Computed values

TaW3S4Se4 [Pmm2], Cl substituting for Se (next to 3 W), 1 in 8 by DFT-LDA => density of states within about 0.4 eV of the Fermi level 0.284 states/eV per atom
tetragonal RhPt2CuAl8 [P422, no. 89], palladium-for-platinum substitution (next to 8 Al and 2 Cu), substituted fraction x = 1/4 by r²SCAN => density of states within about 0.4 eV of the Fermi level 0.390 states/eV per atom
orthorhombic Ir2Pt [Cmcm, no. 63], cobalt-for-platinum substitution, substituted fraction x = 1/12 by r²SCAN+rVV10 => density of states within about 0.4 eV of the Fermi level 1.077 states/eV per atom, spin polarisation near the Fermi level 2.02 %, largest spin moment on one atom 2.143 μB
monoclinic SrLa2InN [P2/m, no. 10], lead-for-indium substitution, substituted fraction x = 1/6 by HSE03 => density of states within about 0.4 eV of the Fermi level 0.365 states/eV per atom
rhombohedral TiTa3Nb2Ge3 [R3, no. 146] by r²SCAN => density of states within about 0.4 eV of the Fermi level 0.487 states/eV per atom, elastic constant C11 167.6 GPa, elastic constant C12 137.5 GPa, elastic constant C13 139.3 GPa, elastic constant C33 256.1 GPa, elastic constant C44 65.94 GPa
cubic AgGa7 [Fm-3m, no. 225] by optPBE-vdW (remark: doubtful) => density of states within about 0.4 eV of the Fermi level 0.413 states/eV per atom
monoclinic HfRuGe [Cc, no. 9], bismuth-for-germanium substitution (next to 3 Hf and 6 Ru), substituted fraction x = 1/12 by BEEF-vdW => density of states within about 0.4 eV of the Fermi level 0.381 states/eV per atom
rhombohedral BaAuZnIn [R3m, no. 160], mercury-for-indium substitution, substituted fraction x = 1/8 by HSE03 => density of states within about 0.4 eV of the Fermi level 0.576 states/eV per atom
cubic MnPd7 [Fm-3m, no. 225] by GGA-PBEsol (remark: not the ground state) => density of states within about 0.4 eV of the Fermi level 1.239 states/eV per atom, spin polarisation near the Fermi level -0.85 %, largest spin moment on one atom 4.084 μB
anti-rutile Ti2N, tantalum-for-titanium substitution, substituted fraction x = 1/16 by rev-vdW-DF2 => density of states within about 0.4 eV of the Fermi level 0.504 states/eV per atom
Hf2Zr2NbS10 [P3m1] by HSE06+D3(BJ) => density of states within about 0.4 eV of the Fermi level 0.155 states/eV per atom
monoclinic HfCoZn [P21/m, no. 11] by vdW-DF2 => density of states within about 0.4 eV of the Fermi level 0.569 states/eV per atom
monoclinic CoPdNi2Si4 [Pm, no. 6], platinum-for-nickel substitution (6-fold site), dopant: Pt, 25% by r²SCAN => density of states within about 0.4 eV of the Fermi level 0.268 states/eV per atom
cubic NbMnCoGa [F-43m, no. 216], neutral vacant cobalt site, 32-atom host supercell by r²SCAN (remark: doubtful: the average over energy may be far from the value at the Fermi level itself, and can even change the other way) => density of states within about 0.4 eV of the Fermi level 0.834 states/eV per atom
rhombohedral Sc4Pd2AgIn [R-3m, no. 166], neutral vacant scandium site (8-fold site), 32-atom host supercell by HISS => density of states within about 0.4 eV of the Fermi level 0.483 states/eV per atom
orthorhombic MoIr2Co [Ama2, no. 40] by BLYP => density of states within about 0.4 eV of the Fermi level 0.838 states/eV per atom
trigonal Fe4Ir7Ni [P-3m1, no. 164] by DFT-LDA => density of states within about 0.4 eV of the Fermi level 1.385 states/eV per atom, largest spin moment on one atom 0.000 μB, spin polarisation near the Fermi level 7.60 %
rhombohedral SrPuO4 [R-3m, no. 166], tantalum-for-plutonium substitution, substituted fraction x = 1/4 by PBEsol+U (remark: doubtful) => density of states within about 0.4 eV of the Fermi level 0.081 states/eV per atom, spin polarisation near the Fermi level 69.39 %
monoclinic Si6C5Ge [Pm, no. 6], neutral vacant silicon site (site 1 of 6), 24-atom host supercell by GGA-PBEsol (remark: doubtful: the average over energy may be far from the value at the Fermi level itself, and can even change the other way) => density of states within about 0.4 eV of the Fermi level 0.081 states/eV per atom
orthorhombic Ta7PbW8 [Amm2, no. 38], pair arrangement: intermediate by HSE03 => density of states within about 0.4 eV of the Fermi level 0.603 states/eV per atom
Hf18Zr6N11F [Cm] by HISS => density of states within about 0.4 eV of the Fermi level 0.405 states/eV per atom
NbFe8Al3 [P3m1] by MS-B86bl => density of states within about 0.4 eV of the Fermi level 0.743 states/eV per atom, spin polarisation near the Fermi level -2.38 %, largest spin moment on one atom 2.083 μB
A15 Nb3Sn [Pm-3n], Sr substituting for Nb, 1 in 24 by HSE => density of states within about 0.4 eV of the Fermi level 0.730 states/eV per atom
Zr3CuAl3Si2 [P31m], neutral Zr-on-Cu antisite, 54-atom cell by DFT-LDA => density of states within about 0.4 eV of the Fermi level 0.516 states/eV per atom
rhombohedral Ga3B5N7As [R3m, no. 160], beryllium-for-boron substitution (site 3 of 5), dopant: Be, 5% by rVV10 (remark: doubtful: the cell isn't fully relaxed) => density of states within about 0.4 eV of the Fermi level 0.102 states/eV per atom
monoclinic Zr5C3Sn2 [C2/m, no. 12] by r²SCAN => density of states within about 0.4 eV of the Fermi level 0.288 states/eV per atom
Nb2C [P-3m1], Ru substituting for Nb, 1 in 18 by r²SCAN => density of states within about 0.4 eV of the Fermi level 0.440 states/eV per atom
NiAs-type CoSb, gallium-for-antimony substitution, substituted fraction x = 1/16 by r²SCAN => density of states within about 0.4 eV of the Fermi level 0.680 states/eV per atom
La7Ir2Te2 [Imm2] by r²SCAN => density of states within about 0.4 eV of the Fermi level 0.962 states/eV per atom
TiCrGa6 [P4/mmm] by GGA-PBEsol => density of states within about 0.4 eV of the Fermi level 0.400 states/eV per atom, spin polarisation near the Fermi level 3.48 %, largest spin moment on one atom 1.908 μB
tetragonal ZrNi5As [P4/mmm, no. 123], tin-for-arsenic substitution, substituted fraction x = 1/4 by r²SCAN => density of states within about 0.4 eV of the Fermi level 0.403 states/eV per atom
monoclinic Sn5Ge4Si3 [Cm, no. 8], neutral antisite silicon on the tin sublattice (next to 1 Ge, 1 Si and 2 Sn), 36-atom host supercell by optB88-vdW => density of states within about 0.4 eV of the Fermi level 0.128 states/eV per atom